Sn3CSi12 [I-4m2]; PET-OMAD-S (machine-learned potential); Γ-point frequency of the computational cell's topmost phonon branch: 500.3 cm⁻¹; ΔE_mix vs. P-4m2 SnSi3 and P-4m2 CSi3: 97.94 meV per atom
TiGeSi [F222]; rSCAN; electronic density of states near the Fermi level (within about 0.2 eV): 0.340 states/eV per atom